{"compound": "RbPb26Se26F", "space_group": "Fm-3m", "method": "r2SCAN meta-GGA", "shear modulus [GPa]": 25, "Young's modulus [GPa]": 63}
{"compound": "monoclinic WIr2", "space_group": "P21/m", "method": "r2SCAN meta-GGA", "shear modulus [GPa]": 209, "Young's modulus [GPa]": 528}